Computed values

SrAl2Si2O8 (P-3)
functional: r2SCAN0
calculated E_g^dir: 7.919 eV

cubic PtMoTi2 (No. 225)
functional: r2SCAN
volume: 15.3 Å³ per atom

CsAgSnCl6 (P312), +4.5% shear strain between [11-20] and [1-100]
functional: GW (G₀W₀@HSE06)
calculated E_g^dir: 4.893 eV

Ni2Co3 (R-3m)
functional: r2SCAN
softest optical mode frequency at q = 0 (negative if unstable): 90.12 cm^-1

monoclinic Sr2SeS2 (No. 12)
functional: r2SCAN+D4
volume: 27.0 Å³ per atom

orthorhombic SnZn2Cs4Si (No. 38)
functional: MS-B86bl
m_h* (harmonic average over directions): 0.923 m₀

orthorhombic InSc2Mg (No. 47)
functional: MACE-MPA-0 (machine-learned potential)
formation energy: -0.26 eV per atom

hexagonal YFBr2 (No. 194)
functional: HSE06+D3
volume: 24.4 Å³ per atom

Li2LaGaO4 (I-42m), on the lattice of Li2LaAlO4
functional: PBEsol
static ε_r: 13.6

tetragonal Zn2HgCdS4 (No. 111), +3.6% shear strain between [110] and [001]
functional: Hartree-Fock+SOC
total energy per atom referenced to zero strain: 3.676 meV/atom
shear stress: 1.333 GPa

BaSr2Ca3 (P4/mmm)
functional: HSE12s
calculated electronic band gap: 0.00 eV

CoMg (Pm-3m)
functional: r2SCAN+SOC
calculated electronic band gap: 0.00 eV

Cd2SrBr6 (P-62m)
functional: LAK
electron effective mass m*: 0.25 m₀

trigonal AuLa2 (No. 164)
functional: SCAN
volume: 34.7 Å³ per atom

CuGePTe (R3m)
functional: PBEsol
remark: without LO-TO splitting
highest Γ-point phonon frequency: 350 cm^-1

rhombohedral Ca2Sr6N4Se (No. 160), -0.8% biaxial strain in the (0001) plane
functional: HSE06
calculated E_g^dir: 0.747 eV
total energy per atom referenced to zero strain: 0.865 meV/atom
mean in-plane stress (negative in compression): -0.655 GPa

TiPdGe (F-43m)
functional: PBEsol
compression modulus: 150 GPa

tetragonal PtLaAs (No. 109), +1.5% biaxial strain in the (110) plane
functional: r2SCAN
average DOS within approximately ±0.2 eV of the Fermi level: 0.417 states/eV per atom
total energy per atom referenced to zero strain: 5.564 meV/atom
mean in-plane stress (negative in compression): 2.541 GPa

rhombohedral ScLa4 (No. 166), at 2 GPa
functional: HSE06
volume: 33.3 Å³ per atom

tetragonal TiYC (No. 129)
functional: LDA
average DOS within approximately ±0.2 eV of the Fermi level: 0.908 states/eV per atom

orthorhombic IrRuY (No. 74), -3% biaxial strain in the (001) plane
functional: PET-OMAD-S (machine-learned potential)
softest optical mode frequency at q = 0 (negative if unstable): 69.99 cm^-1

orthorhombic GaMg2AsN4 (No. 31)
functional: r2SCAN
formation energy: -0.64 eV per atom

cubic Zn3CuTe4 (No. 215), -1% biaxial strain in the (110) plane
functional: PBEsol
volume: 26.6 Å³ per atom

Ca4Zn3HgAs4 (P1)
functional: PET-MAD-S 1.6+D3(BJ) (machine-learned potential)
formation energy: -0.88 eV per atom

orthorhombic Mo2WTaP4 (No. 38)
functional: WC
calculated electronic band gap: 0.00 eV

hexagonal Nb2TaN3 (No. 190)
functional: LDA
volume: 11.2 Å³ per atom

tetragonal Sn3RhLa (No. 107)
functional: rMS-RPBEl
average DOS within approximately ±0.2 eV of the Fermi level: 0.357 states/eV per atom

orthorhombic Ge7C (No. 25)
functional: r2SCAN
a-axis length: 3.816 Å
length of lattice vector b: 7.670 Å
c-axis lattice parameter: 5.396 Å
D_calc: 5.472 g/cm3
average nearest-neighbor distance: 2.233 Å

orthorhombic Al3BSb2As2 (No. 38)
functional: LDA (VWN)
calculated electronic band gap: 0.00 eV

tetragonal InAg5Sb (No. 123)
functional: PBEsol
volume: 19.7 Å³ per atom

cubic PtK2F6 (No. 225)
functional: PET-MAD-S 1.6 (machine-learned potential)
polycrystalline longitudinal sound velocity: 2.957 km s⁻¹
v_t (polycrystal): 1.688 km s⁻¹
Debye temperature from elastic wave velocities: 223.9 K

monoclinic Zn2MgSSe2 (No. 8)
functional: PBEsol
remark: without LO-TO splitting
highest Γ-point phonon frequency: 337 cm^-1